Simulation summary

ScGa2AlO6 (R3), -1% biaxial strain in the (0001) plane; CHGNet 0.3.0 (machine-learned potential); volume: 10.0 Å³/atom